compound	space group	case	theory	remark	result	measured
gallium selenide	-	2D form	DFT-PBE	-	EA 3.72 eV	-
monoclinic ordered Si0.5Ge2.5N4	Pm	neutral N monovacancy (site 3 of 8), 28-atom supercell	DFT (r2SCAN)	doubtful	total magnetization of the cell 0.497 μ_B; maximum atom-resolved spin moment 0.077 μ_B	-
MAX-phase Ti2CGe	-	vanadium incorporated on the Ti sublattice, 1 out of 16	DFT (r2SCAN)	doubtful: it includes the strain energy of another functional's geometry	ΔE_sub 0.77 eV	-
hexagonal indium monotelluride	P63/mmc	-	DFT (LDA)	doubtful: the gap is so narrow that the bands may be inverted	electron effective mass 0.05 m_e	InTe (tetragonal, I4/mcm): electron mass = 0.09 m_e
fcc cobalt	-	substitutional Ru, dopant: Ru, 3.7%	DFT-PBE	-	a-axis lattice constant 3.540 Å; average distance from the impurity site to the 12 nearest atoms 2.535 Å; relative change in volume per atom 1.669 %	-
In3Al2GaS3Se3	-	2D form	DFT (r2SCAN)	doubtful: the cell and its end members may not have kept one structure	enthalpy of mixing from the two-dimensional end members InGaSSe and InAlSSe of the same structure type -3.306 meV per atom	-
monoclinic ordered In0.5Ga0.5S0.5Se0.5	Cm	-	PBEsol+D3(BJ)	-	reciprocal of the direction-averaged inverse hole effective mass 0.218 m_e	-
(1 1 0) zinc-blende boron phosphide surface	-	20.9 Å thick film	DFT-PBE	-	surface formation energy 1.98 J m⁻²	-
cubic barium stannate	Pm-3m	-	DFT-PBE	-	calculated widest band gap in the vicinity of the Fermi level 0.419 eV; calculated ε(lowest unoccupied) − ε(highest occupied) 0.419 eV	band gap = 3.1 eV (perovskite)
tetragonal KLaTi2O6	P4/mmm	Sb incorporated on the Ti sublattice, dopant: Sb, 25%	hybrid DFT (HSE06)	-	calculated widest band gap in the vicinity of the Fermi level 3.495 eV; calculated ε(lowest unoccupied) − ε(highest occupied) 0.000 eV	-
(1 1 0) tetragonal Na2BrF surface	P4/mmm	8.4 Å thick film	PET-MAD-S 1.6 (machine-learned potential)	-	surface formation energy -0.03 J m⁻²	-
Hg6S5I	P1	close pair	optB88-vdW	doubtful: it includes the strain energy of another functional's geometry	pairwise interaction energy ΔE_int (positive = repulsive) 1.201 eV	-
(1 1 0) orthorhombic FeCoPd2 surface	Pmmm	6.6 Å thick film	DFT (r2SCAN)	-	average DOS within approximately ±0.2 eV of the Fermi level 0.645 states/eV per atom; spin polarization near E_F -65.68 %; maximum atom-resolved spin moment 3.383 μ_B	-
cubic SrHfO3	Pm-3m	-	DFT-PBEsol	-	polycrystalline longitudinal sound velocity 6.448 km/s; polycrystalline shear wave velocity 3.715 km/s; Debye temperature (elastic) 512.7 K	SrHfO3 (orthorhombic perovskite, Pnma): longitudinal speed of sound = 6118 m/s (ceramic, 298 K, 91% dense, ultrasonic pulse-echo), transverse speed of sound = 3531 m/s (ceramic, 298 K, 91% dense, ultrasonic pulse-echo), Debye temperature = 490 K (ceramic, from elastic constants, 91% dense, ultrasonic pulse-echo)
NbMo2	Fmmm	(010) surface, 9.0 Å film	DFT-PBEsol	-	average DOS within approximately ±0.2 eV of the Fermi level 0.792 states/eV per atom	-
(1 0 0) monoclinic TaW surface	C2/m	16.0 Å thick film	DFT (r2SCAN)	doubtful: it includes the strain energy of another functional's geometry	surface formation energy 3.65 J m⁻²	-
CrSe	P63/mmc	(11-20) surface, 7.4 Å film	DFT-PBE	not the ground state	work function φ 4.12 eV	-
MnFe6Co	P4/mmm	Ir substituting for Co, 1 in 4	DFT-PBE	-	ΔE_sub 0.13 eV	-
trigonal Mn2VSbTe5	P3m1	-	PBE+D3(BJ)	-	volume per atom 25.3 Å³ per atom	-
(1 1 0) B2 potassium chloride surface	-	13.2 Å thick film	DFT (r2SCAN)	-	surface formation energy 0.24 J m⁻²	KCl (Fm-3m): surface energy = 0.11 J/m² (298 K)
beta-Sn3N4	P63/m	-	DFT (r2SCAN)	-	a-axis lattice constant 8.855 Å; cell length c 3.440 Å	-
(0 1 0) orthorhombic W2Co2BP surface	Pmn21	5.8 Å thick film	PW91	-	average DOS within approximately ±0.2 eV of the Fermi level 1.041 states/eV per atom	-
monoclinic CoAl5	P2/m	+2% biaxial epitaxial strain on (001), i.e. {111} referred to the cubic parent cell	DFT-PBE	-	a-axis lattice constant 4.855 Å; lattice parameter b 2.895 Å; cell length c 6.407 Å	-
(11-20) rhombohedral GaBSb2 surface	R3m	4.0 Å thick film	DFT (r2SCAN)	-	valence band maximum below the vacuum level 5.22 eV	-
orthorhombic Fe2Co3Ni3	Pmmm	-	DFT-PBE	-	volume per atom 11.1 Å³ per atom	-
(1 1 0) cubic CoNiSi surface	F-43m	5.7 Å thick film	DFT-PBEsol	-	magnetic moment per atom 0.49 μB/atom	-
WMo	P21/m	(001) surface, 20.5 Å film	DFT-PBEsol	-	surface formation energy 3.75 J m⁻²	-
Al	Fm-3m	(001) surface, 22.1 Å film	r²SCAN+D3(BJ)	-	surface formation energy 1.40 J m⁻²	Al (fcc, Fm-3m): mean surface energy = 1.169 J/m² (polycrystal, ultrasonic measurement)
MgZn5O6	P3m1	neutral Mg-on-Zn antisite (site 5 of 5), 36-atom cell	DFT-PBE	-	average displacement of first-nearest-neighbor atoms away from the defect site -0.016 Å; largest host-atom relaxation distance 0.017 Å	-
monoclinic Hf2ZrSe6	C2/m	2D form, 1L nanosheet	HSE06@PBE	-	calculated bandgap energy 1.25 eV	-
(0 1 0) orthorhombic RuNiGeSi surface	Pmn21	16.5 Å thick film	DFT (LDA)	-	work function φ 4.64 eV	-
α-germanium selenide	Pnma	2D form, 3-layer-thick film	rev-vdW-DF2	doubtful	cleavage energy E_cl 0.46 J m⁻²	-